crystal & symmetry & functional & electronic permittivity & refractive index & birefringence & reflectance below the gap & electronic polarisability [Å³ per formula unit] \\
\hline
Mg3Al2N4 & C2/c & HSE06 & 4.40 & 2.10 & 0.056 & 0.125 & 12.3 \\